| crystal | symmetry | theory | K0 [GPa] |
|---|---|---|---|
| tetragonal Pd5Au | P4/mmm | PBEsol | 199 |